1. Cr2VWO8 (Immm): r²SCAN+U volume per atom 10.3 A^3/atom
2. orthorhombic Cs₂LiYBi₂ (Ibam): r²SCAN+rVV10 net magnetization 0.00 μB per atom
3. orthorhombic ThIrB (P2₁2₁2₁): r²SCAN E_f -0.75 eV atom⁻¹
4. LuFeCo (Imma): r²SCAN net magnetization 1.07 μB per atom